First-principles data

Compound  Method  Remark  Thermochemical threshold energy at 0 K [eV]
electron-impact fragmentation of TeBr(NH2) gas into the positive ion TeBr⁺ and the negative ion NH2⁻  CCSD(T)//ωB97X-D3(BJ)  not checked against measurements  10.25
gas-phase dissociative ionization e⁻ + Zr(allyl)Cl3 → ZrCl3 + allyl⁺ + 2 e⁻  r²SCAN-D4//ωB97X-D3(BJ)  not checked against measurements  10.87
gas-phase dissociative electron attachment e⁻ + HfPhCl3 → HfPhCl2 + Cl⁻  PBE0-D3(BJ)//ωB97X-D3(BJ)  not checked against measurements  1.82
the gas-phase dissociative electron attachment e⁻ + ReCl5 → ReCl4 + Cl⁻  B2GP-PLYP-D3(BJ)//ωB97X-D3(BJ)  not checked against measurements  -0.71
gas-phase dissociative ionization e⁻ + SiCl3(OtBu) → SiCl3 + OtBu⁺ (rearranged) + 2 e⁻  B2GP-PLYP-D3(BJ)//ωB97X-D3(BJ)  not checked against measurements  10.94
the gas-phase ion-pair formation e⁻ + PH2(NMe2) → PH2⁻ + NMe2⁺ + e⁻  ωB97M-V//ωB97X-D3(BJ)  not checked against measurements; a ground state's spin is unsure; the ion is taken intact, though it has a lower isomer  10.42
dissociative electron attachment to gas-phase SiCl2BrI yielding SiClBrI⁻ + Cl  PBE0-D3(BJ)//ωB97X-D3(BJ)  not checked against measurements  1.37
gas-phase dissociative ionization e⁻ + GaMe(OEt) → Ga(OEt) + CH3⁺ + 2 e⁻  ωB97M-V//ωB97X-D3(BJ)  not checked against measurements  10.59